1. LiInTe2 (lithium indium telluride) (I-42d): HSE06+D3 magnetic moment 0.0 Bohr magnetons per atom
2. ScPd7 (I4/mmm): DFT (r2SCAN) magnetic moment 0.0 Bohr magnetons per atom